At the GGA-PBEsol level, a Sb<sub>Sn</sub> center in In<sub>7</sub>Sn<sub>2</sub> [P-31m] (1 out of 6) shows a substitution energy of 0.20 eV.
At the r2SCAN+D3(BJ) level, Hf substituting for Sn in LiNbO3-type ZnSnO3 [R3c] (1 in 8) shows a substitution energy of -5.50 eV.
According to OFR2, Lu substituting for Sc (next to 4 As and 2 Se) in Sc5As2Se2 [Cmce] (1 in 20) (remark: doubtful: it includes the strain energy of another functional's geometry) has a substitution energy of 0.39 eV.
At the GGA-PBEsol level, Sb substituting for Si in Mg2SnSiN4 [I-4] (under -1.5% of biaxial strain in the (001) plane, 1 in 4) shows a substitution energy of 5.31 eV.
At the HSE level, a S<sub>O</sub> center (next to 1 Al) in Ca<sub>3</sub>Al<sub>2</sub>O<sub>6</sub> [I4/mmm] (1 out of 30) (remark: doubtful: it includes the strain energy of another functional's geometry) shows a substitution energy of 3.19 eV.
At the SOGGA level, Ge substituting for Si (next to 9 Si, 4 Ti and 1 W) in Ti3WSi8 [C222] (1 in 16) (remark: doubtful: it includes the strain energy of another functional's geometry) shows a substitution energy of 0.50 eV.
At the HSE level, a Ca<sub>Mg</sub> center (next to 12 Mg) in Mg<sub>7</sub>Au [Fm-3m] (1 out of 56) (remark: doubtful) shows a substitution energy of 0.53 eV.
At the GGA-PBEsol level, Si substituting for Sb (site 2 of 4) in Fe3ZnSb8 [P2/m] (1 in 16) shows a substitution energy of 0.48 eV.
At the GAM level, Cu substituting for Au in Pd5AuIn4 [P4/mmm] (1 in 4) (remark: doubtful: it includes the strain energy of another functional's geometry) shows a substitution energy of 0.18 eV.
According to DFT-LDA, a Zn<sub>Al</sub> center (next to 4 N) in Al<sub>3</sub>N<sub>2</sub>As [P6<sub>3</sub>mc] (1 out of 24) (remark: doubtful: it includes the strain energy of another functional's geometry) has a substitution energy of 0.72 eV.
According to SevenNet-l3i5 (machine-learned potential), an O<sub>F</sub> center (site 1 of 3) in CuZnF<sub>5</sub> [C2/c] (1 out of 20) (remark: not the ground state) has a substitution energy of 2.58 eV.
According to HSE, Se substituting for S in LaCu3S3 [R-3] (1 in 12) has a substitution energy of 0.23 eV.